First-principles data

a Ge dangling bond (backed by three Ge) near the interface of GeO2 on Ge(001), 0.8 Å into the Ge from interface 1 | TASK (remark: one site in one model; shallow levels aren't counted) | Fermi-level-independent charge state within the band gap of Ge -1 e